Simulation summary

Task: estimate the rVV10 result for Cd2MnI6 [P-31m, No. 162].
Answer: elastic constant C44 6.01 GPa, maximum local spin moment 4.518 μ_B and Poisson's ratio νH in the Hill approximation 0.309